DFT results

Formula & Symmetry & Method & States at the Fermi level per eV per atom of its element (S 3p) \\
\hline
Cu$_2$Bi$_2$LaO$_4$S$_2$ & #139 & r2SCAN+rVV10 & 1.04 \\